DFT results

When hexagonal BaAgSn (P-6m2) is calculated with DFT-HSE06 (remark: without LO-TO splitting), the highest-frequency Γ mode without LO–TO splitting is 123 cm^-1. When hexagonal K4Na2AsSb (P-6m2) is calculated with r²SCAN+rVV10, the hole eff. mass (directional harmonic avg.) is 0.716 mₑ. We ran DFT (LDA) on trigonal La3YS6 (P3m1) and found that its formation enthalpy is -2.25 eV per atom. Experiment gives PbSnS2 (Pnma) an optical gap of 1.05 eV. We ran HISS+SOC on PbSnS2 (Pmc21) and found that its calculated VBM–CBM gap is 1.11 eV. We ran PET-OMat-S (machine-learned potential) on tetragonal Zr2AgAl2 (P4/mbm) and found that its cell volume per atom is 19.3 A^3/atom. We ran DFT-r2SCAN on rhombohedral RbK2ScCl6 (R-3) (ε_[11-20] = +0.5%, uniaxial) and found that its cell volume per atom is 32.2 A^3/atom. When monoclinic Zn4SeS2Te (Cm) (ε_[100] = +1.2%, uniaxial) is calculated with vdW-DF-cx, the calculated VBM–CBM gap is 0.85 eV. We ran DFT-PBEsol on rhombohedral Ti2Nb3 (R-3m) (remark: doubtful) and found that its bulk resistivity at room temperature is 57.7 μΩ-cm. We ran OFR2 on hexagonal NbTe (niobium monotelluride) (P-6m2) and found that its cell volume per atom is 21.2 A^3/atom. We ran DFT-r2SCAN on orthorhombic NaNbS3 (Amm2) and found that its cell volume per atom is 23.8 A^3/atom. We ran PET-OMAD-S (machine-learned potential) on trigonal AuPt2 (P-3m1) and found that its cell volume per atom is 15.6 A^3/atom. We ran HSE12s+SOC on cubic SrYAl4 (F-43m) and found that its calculated VBM–CBM gap is 0.00 eV.